Computed values

With r2SCAN + transition-state theory with a kT/h prefactor, we obtain for a Si dangling bond (backed by three Si, a centre of the Pb family) near the interface of SiO₂/Si₀.₇₅Ge₀.₂₅(110) strained to Si (0.7 Å into the Si0.75Ge0.25 from interface 2, total charge 0, reaction: Si-H → H in one of that atom's back bonds) (remark: one path at one site in one model; the same calculation in HSE06 missed its lab check) a log10 of the zero-point-energy-corrected forward reaction frequency in Hz (s⁻¹) at 125 °C of -11.2 and a log10 of the zero-point-energy-corrected forward reaction frequency in Hz (s⁻¹) at 400 °C of -1.1.
Calculations on Al-site As in wurtzite AlN (net spin 1 μB at charge -3 and 0 μB at charge -4) with DD-r2SCAN + one-dimensional multiphonon theory with HSE06 coupling (remark: one charge is never the lowest (negative U); an unsure charge correction; the repulsion is overstated; such values missed their lab check badly, and real capture can be far faster) yield a direct nonradiative multiphonon electron capture cross section at T = 300 K, initial charge state -3 of 1.9e-24 cm².
With PBE0-D3(BJ)//ωB97X-D3(BJ), we obtain for the gas-phase dissociative electron attachment e⁻ + Cu(acac)(PMe3) → Cu(PMe3) + acac⁻ (acac: acetylacetonato) (remark: not checked against measurements) a thermodynamic threshold energy at 0 K of 1.55 eV.
With r2SCAN+rVV10, we obtain for the reaction O-H* + BCl3 → O-BCl2* + HCl (first ligand exchange) on hydroxylated wurtzite ZnO(10-10), with 3.0 terminal OH, 3.0 bridging OH and 3.0 H2O per nm² (1.34 nm² cell) (remark: this method missed its lab check on barriers; other bonds change too; the path ends above the lowest product, and the step's own rise may be far lower; the products lie above the transition state; the saddle covers only part of the step) an effective energy barrier including the desorption step (largest climb from any state to any later state) of 1.15 eV.
With r2SCAN, we obtain for Zr at the coincidence interface of Mo(110) with Ti-terminated TiN(111) (one solute atom per 0.98 nm², matched at 14:13 surface cells, rotated by 0.8°, TiN strained by 0.2% and -2.7%) (remark: not checked against measurements; an idealized interface, with no sites tried inside the TiN) an energy change on moving the solute from a substitutional site in bulk Mo to the most stable segregation site of 0.12 eV.
Calculations on a parallel bilayer of GaSe-type AlS on GaS sliding from AbbA BccB to AbbA CaaC stacking (sites lettered from the bottom, anions in capitals, strained to a common lattice) with r2SCAN+rVV10 (remark: not checked against measurements) yield a lattice parameter a of 3.567 Å, a biaxial lattice strain on GaS of -0.27 %, a biaxial strain of the GaSe-type AlS layer of 0.27 %, a change in the electrostatic potential step (top vacuum minus bottom vacuum) of -2.3 mV, a 2D switchable OOP polarization (half the absolute change in dipole moment per area) of 0.010 pC/m and an interlayer binding energy (in AbbA CaaC stacking) of 14.90 meV/Å².
With detailed balance with unit sticking on RPBE//rev-vdW-DF2, we obtain for CH₃Br(ads) on the mixed Si–Ti termination of C54-TiSi₂(131) (unit cell edges a < b < c) (remark: the same calculation in rev-vdW-DF2 missed its lab check on binding energies) a common logarithm of the desorption rate coefficient k_des in s⁻¹ at 200 °C of 11.7, a common logarithm of the desorption rate coefficient k_des in s⁻¹ at 300 °C of 12.2 and a common logarithm of the desorption rate coefficient k_des in s⁻¹ at 400 °C of 12.6.
Calculations on a single rhodium adatom at an A-type step, with its square microfacet, on Pd(111) with transition-state theory on RPBE with PBEsol's prefactor (remark: the same calculation in r2SCAN+rVV10 missed its lab check on barriers; the adatom is metastable, as it's lower once it enters or rearranges the surface; the slab's magnetism may be an artefact) yield a single-path rate of adatom descent at the step via the hopping mechanism at 25 °C of 180 s⁻¹, a single-path rate of adatom descent at the step via the hopping mechanism at 100 °C of 19000 s⁻¹, a single-path rate of adatom descent at the step via the hopping mechanism at 250 °C of 4e+06 s⁻¹ and a single-path rate of adatom descent at the step via the hopping mechanism at 400 °C of 7.6e+07 s⁻¹.
With ωB97M-V/C-PCM//B3LYP-D4, we obtain for the wet-etch step in which liquid water breaks the Si-H bond of the silicon model cluster SiH(SiH₃)F-H (3 further explicit waters, in pure water, associative path) (remark: this method missed its lab check; the change with temperature is unreliable) a log10(k_Eyring/s⁻¹) per bond at 80 °C in pure water of 0.0 and a log10(k_Eyring/s⁻¹) per bond at 160 °C in pure water of 1.1.
Calculations on the Mo-terminated A15 Mo3Si(001) / 7 F atoms per nm² / Mo2Si-terminated A15 Mo3Si(001) junction (listed from the bottom up, close-packed rows parallel) with r2SCAN (remark: an idealized interface; a lower structure may exist) yield an areal Bader charge density of the F of -5.3 e/nm².
With PBEsol ΔSCF on HSE06 geometries, we obtain for an N atom (bonded to 3 Si at 1.73 to 1.74 Å; 2.8 Å from the defect's centre; 3.7 Å into the amorphous Si3N4 from the other interface) at an N vacancy (charge 0; spin moment 1 μB; 4.3 Å into the amorphous Si3N4 from the interface) in a stack of Si₃N₄ on (001)-oriented Si (remark: atoms' shifts narrowly missed their lab check; one small model of the interface) a N 1s core-level shift in the initial-state approximation, with respect to the same atom in the absence of the defect of 0.21 eV and a core-hole screening contribution to the N 1s shift with respect to the same atom in the absence of the defect of -0.23 eV.
Calculations on the complex formed by O-site F and O-site C in bixbyite In₂O₃ [Ia-3, no. 206] (charge 0, spin 1/2, about C1 symmetry, nucleus: In with 4 O at 2.11 to 2.23 Å and 1 C at 2.17 Å, 2.17 Å from the atom with the most spin) with HSE06 (remark: this charge is never the stable one; the isotropic part lacks core polarization) yield a smallest-magnitude principal component of the indium-115 hyperfine interaction of 42.5 MHz, a principal ¹¹⁵In hyperfine coupling constant of intermediate magnitude of 44.6 MHz and a largest-magnitude principal value of the ¹¹⁵In hyperfine tensor of 100 MHz.
Calculations on the complex formed by Si-site P and C-site N in 4H-SiC (4H polytype, charge 0, Cs symmetry, local vibrational mode: the 3rd highest of 3, mostly of atoms other than the defect's P and N, in a phonon gap) with RPBE at r2SCAN's lattice (remark: its lab check passed, but had no case like this) yield a harmonic wavenumber ν̃ of 673 cm^-1.
Calculations on an O atom (in H2IO3Si; bonded to 2 O) of the adsorbed product of the step O-SiH2I* + O3 → O-SiHI(OOOH)* (earlier: SiH2I2 binds at O-H and loses I as HI) on α-cristobalite SiO₂(101) slab with single (Q3) silanols at a coverage of 4.9 nm⁻² (coverage 0.61 per nm²) with HSE06 ΔSCF on r2SCAN+rVV10 geometries (remark: its lab check passed, but had no case like this; the product may have lower forms; less sure, as electrons probably drifted into a level that the hole pulls down) yield an O 1s core ionization energy (relative to the vacuum level of the surface with no adsorbate, calibrated using one experimental peak) of 541.34 eV and an O 1s core-level shift with respect to the substrate line of 3.38 eV.
With PW6B95-D3(BJ)//ωB97X-D3(BJ), we obtain for the post-reactive complex for W(CH₃)Cl₄ + Al(CH₃)₃ → W(CH₃)₂Cl₃ + Al(CH₃)₂Cl (ligand exchange, gas phase) (doublet) (remark: not checked against measurements; strong spin-orbit coupling is left out) a ΔH_298 with respect to the isolated reactants of -135.2 kJ/mol.
With r2SCAN, we obtain for substitutional La at the Al site in amorphous Al₂O₃ between two Ru(0001) electrodes (4.1 Å from the electrode's outer plane at interface 1, in the amorphous Al2O3, at a site bonded to 5 O, 10.5×10¹³ per cm²) (remark: one site in one model; the defect moves or rebonds away from this site) a ΔN_Bader of the electrode due to the defect (positive for electrons gained) of 0.01, a Bader charge of the La atom of 2.17 e and a d(La–O), shortest bond of the La atom of 2.290 Å.
Calculations on Si-site Re in β-Si₃N₄ (charge +1, spin 1, about Cs symmetry, nucleus: N with 2 Si at 1.76 Å and 1 Re at 1.94 Å, 1.94 Å from the atom with the most spin) with PBEsol on HSE06 geometries yield an a_iso(¹⁴N) of -2.15 MHz, a ¹⁴N anisotropic hyperfine constant b (A∥ = a + 2b) of 2.31 MHz, a quadrupolar coupling constant C_Q for nitrogen-14 of -1.37 MHz and a site spin magnetisation (Voronoi-cell integration) of 0.150 electrons.
Calculations on the H interstitial in c-BN (net spin 0 μB at charge +1 and 1 μB at charge 0) with HSE06 yield a mass-weighted lattice relaxation ΔQ between the +1 and 0 charge states of 0.90 amu^½ Å and a maximum atomic displacement between charge states +1 and 0 of 0.49 Å.
With r2SCAN, we obtain for an In atom (neighbours O at 2.05, 2.11, 2.13, 2.18 and 2.23 Å; nearest metal Zn at 3.22 Å; 2.33 Å from the defect) at an O vacancy (charge +2; the missing O was bonded to 3 In and 1 Ga; nearest metals In at 2.2 Å, In at 2.3 Å, In at 2.5 Å, Ga at 2.6 Å and Ga at 3.1 Å) in a-In–Ga–Zn–O with cation ratio In:Ga:Zn = 2:1:3 (remark: not checked against measurements; a learned potential made the glass; without the cell's charged background, about 0.2 eV higher per unit of positive charge; with the core hole its sign may differ) an In 1s XPS binding energy shift (initial-state approximation) referenced to the mean of all In sites in the defect-free film of 0.10 eV and a defect-induced initial-state shift in the In 1s binding energy of the same atom of 0.24 eV.
With LAK on r2SCAN geometries, we obtain for an H atom (neighbours Ga at 1.69 Å (which has 4 O), Zn at 1.74 Å (4 O); nearest O at 2.44 and 2.53 Å) at an O vacancy holding two H (charge 0; as two H on metals; the missing O was bonded to 3 Ga; nearest metals Ga at 1.8 Å, Ga at 2.1 Å, Ga at 2.2 Å, Ga at 3.1 Å and Zn at 3.4 Å) in amorphous oxide of Ga and Zn in the atomic ratio 5:1 (remark: such values missed their lab check, which had only other elements; a learned potential made the glass) a ²H quadrupole coupling constant C_Q of 0.048 MHz and an EFG asymmetry parameter η of 0.81.
Calculations on one H2 molecule in a-Y₂O₃ with rev-vdW-DF2 on r2SCAN+rVV10 geometries (remark: not checked against measurements; a learned potential made the glass; for the intact gas, which may also react with the glass; in some cells counted from a lower form of the glass) yield an incorporation energy at the lowest-energy site (relative to the isolated gas species, negative if bound, median of 5 supercells) of 0.07 eV.
Calculations on a top Al atom (originally bonded to 6 F) carrying 2 Cl (the surface has 2 F fewer) on α-AlF3(01-12) at its sixfold site (1.92 nm² cell) with r2SCAN+rVV10 (remark: a state may be metastable) yield a Bader charge of the Al atom of 2.61 e, a total Bader charge of the ligands of -1.59 e, a distance the Al atom is displaced outwards of -0.10 Å, a length of the shortest bond between Al and a surface atom of 1.78 Å and a number of bonds anchoring the aluminum atom to the surface that remain of 4.
With rev-vdW-DF2//r2SCAN+rVV10, we obtain for the reaction H(surface) + 1/2 Cl2(g) → Cl(surface) + 1/2 H2(g) on H-terminated Ge(111) surface, one H atop each top Ge atom, after Cl substitution of 0.8 H nm⁻² (1.25 nm² cell) (remark: r2SCAN+rVV10 missed its lab check on metals) a coverage-averaged reaction energy, 0 → this coverage of -1.64 eV.
With r2SCAN, we obtain for niobium nitride (NbN) [Fm-3m, no. 225] (under a constant hydrostatic pressure of 8 GPa, in tension along [100], other stresses relaxed, stress and strain counted from the hydrostatic state) (remark: in r2SCAN the structure is unstable, or nearly so, even before it's strained) a true stress in tension at 1% strain of 6.79 GPa, a true stress in tension at 2.5% strain of 15.1 GPa, a true stress in tension at 5% strain of 25.3 GPa, a true stress in tension at 7.5% strain of 31.0 GPa, a true stress in tension at 10% strain of 34.7 GPa and a true stress in tension at 12.5% strain of 36.0 GPa.
With HSE06, we obtain for Ga on As's site next to N on As's site in zinc-blende GaAs [F-43m] (charge 0, spin 1, about Cs symmetry, nucleus: As with 4 Ga at 2.45 to 2.47 Å, 4.02 Å from the atom with the most spin, mean of 2 alike, the higher in isotropic coupling's size of 2 such) (remark: the ground state is unsure; the isotropic part lacks core polarization; in a test radical the isotropic part was over 25% off the all-electron value) a smallest-magnitude principal value of the ⁷⁵As hyperfine tensor of 14.1 MHz, a ⁷⁵As hyperfine principal component A_2 (ordered by magnitude) of 14.7 MHz and a largest-magnitude principal value of the ⁷⁵As hyperfine tensor of 41.7 MHz.
Calculations on the NbOI₂-type ZrOI₂ monolayer (in a form with no polar shift, on its own relaxed lattice) with r2SCAN+rVV10 (remark: not checked against measurements; it has no polar well) yield an E − E_polar of 0.0 meV per 8-atom cell.
With binary-encounter-Bethe (BEB) theory on Hartree-Fock orbitals with an ωB97M-V threshold, we obtain for gaseous Bi(NMe2)3 (name: tris(dimethylamido)bismuth) (remark: not checked against measurements) a total electron ionization cross section at 8 eV of 0.137 Å², a total electron ionization cross section at 10 eV of 0.826 Å², a total electron ionization cross section at 12 eV of 2.01 Å² and a total electron ionization cross section at 15 eV of 4.45 Å².
Calculations on the complex formed by La-site Y and La-site Y in hexagonal La₂O₃ (charge +1, spin 1/2, about Cs symmetry, nucleus: La with 7 O at 2.37 to 2.71 Å, 4.34 Å from the atom with the most spin) with DD-PBE0 on HSE06 geometries (remark: the isotropic part lacks core polarization) yield a ¹³⁹La Fermi contact hyperfine coupling of 8.48 MHz and a b(¹³⁹La) (A∥ = a_iso + 2b) of 5.42 MHz.
With LAK on r2SCAN geometries, we obtain for a Zn atom (bonded to 3 O; to 4 O without the defect; 3.75 Å from the defect) at an O vacancy holding two H (charge 0; as two H on metals; the missing O was bonded to 1 Ga and 3 Zn; nearest metals Zn at 2.0 Å, Ga at 2.2 Å, Zn at 2.3 Å, Zn at 2.3 Å and Ga at 3.3 Å) in amorphous oxide of Ga and Zn in the atomic ratio 1:2 (remark: such values missed their lab check; a learned potential made the glass) a zinc-67 quadrupolar coupling C_Q of 55.5 MHz.
With RPBE ΔSCF on r2SCAN+rVV10 geometries, we obtain for a surface Ir atom (bonded to 9 Ir, and to O of the adsorbate; 0.1 Å above the adsorbate-free surface's top heavy atom; one of 3 alike) beside the adsorbed product of the step OH* → O* + H* (earlier: OH is adsorbed alone) on bare Ir(111) (coverage 0.98 per nm²) (remark: the product may have lower forms) an Ir 4f7/2 core-level binding energy relative to E_F (calibrated against one experimental peak) of 60.59 eV and an Ir 4f7/2 core-level shift with respect to the substrate line of -0.22 eV.
Calculations on H_i in the interface region of Al₂O₃ on As-terminated GaAs(001) (3.5 Å into the amorphous Al2O3 from interface 2, the lower As-terminated (001) face of GaAs against Al2O3, bonded to 1 O at charge +1, bonded to 1 Al at charge -1, Fermi level at the VBM of GaAs, against H2 molecules) with r2SCAN (remark: one site in one model; its depth differs with its charge; not checked against measurements) yield a formation energy (q = -1) of 0.90 eV.
Calculations on crystalline ZnTe (F-43m) containing 6.25 Br_Te impurities per hundred Te sites (1.1×10²¹ cm⁻³) (periodic array of neutral dopants, at the undoped r2SCAN+rVV10 lattice, no spin-orbit coupling) with HSE06 on r2SCAN geometries (remark: not checked against measurements; the band is ill-defined at some k-points; the mass is rough, as the band is strongly mixed) yield a Fermi-surface band velocity as a fraction of the undoped band's, corrected for folding by the dopant superlattice of 0.89.